Computed values

Task: estimate the hybrid DFT (HSE06) result for Li2NiMn(PO4)2 (space group P21/m).
Answer: strength of the strongest infrared line in HSE06 1622 km/mol per formula unit, strength per volume of all the infrared lines in HSE06 59.49 km/mol per Å³, share of the strongest infrared line in the strength of all, in HSE06 19 % and highest vibration at Γ, without the longitudinal shift, in HSE06 1155 cm⁻¹

Q: What does r²SCAN+rVV10 give for Sn2Te5 (space group C2/m, #12)?
A: The formation energy is -0.09 eV per atom.

Task: estimate the r²SCAN, at 300 K with vibrations result for ZnLiKO2 (space group C2/m, #12).
Answer: volume at 300 K with vibrations by r2SCAN 13.00 Å³ per atom

Q: What does DFT (r2SCAN) give for ZrLu2O5 (space group C2/m, #12)?
A: The shear modulus is 67 GPa and the Young's modulus is 177 GPa.

Q: What does DFT (r2SCAN) give for the (321) surface plane of Cr3Si-type PtTi3?
A: The work function is 3.60 eV.

Q: What does Boltzmann equation in r²SCAN+U give for Al2MnO4 spinel?
A: The mean width of the phonons, as a share of their frequency, in r2SCAN+U at 300 K is 1.1 %.

Task: estimate the DFT (r2SCAN) result for the (01-18) surface of Zr4PbC3 (space group R-3m).
Answer: work function 3.52 eV

Q: What does DFT (r2SCAN) give for Ti2AlGe3 (space group Amm2)?
A: The resistivity at 300 K of a square wire 8 nm wide in r2SCAN, with any correction for spin-orbit coupling is 30.0 μΩ cm, the Drude lifetime of the electrons at 300 K in r2SCAN, with any correction for spin-orbit coupling is 21.2 fs, the phonon-limited resistivity at 77 K by Ziman's formula in r2SCAN, with any correction for spin-orbit coupling is 2.54 μΩ cm, the plasma energy in r2SCAN, with any correction for spin-orbit coupling is 3.15 eV, the rise of the phonon-limited resistivity with temperature at 300 K in r2SCAN, with any correction for spin-orbit coupling is 0.389 % per K and the ratio of the highest to the lowest resistivity by direction is 2.88.